Crystal	Symmetry	Theory	Remark	Result
Tl2LuCa(100) surface	No. 123	RPBE	-	ΔE_ads of undissociated N2 at the RPBE level -0.44 eV
NbFeAs4	Cm	DFT-r2SCAN	the magnetic order is undecided	maximum local magnetic moment 2.82 μB; saturation magnetization 0.30 T; magnitude of the spin polarisation P at the Fermi energy 33 %; ferromagnetic stabilization energy relative to the lowest competing magnetic order 5 meV per magnetic atom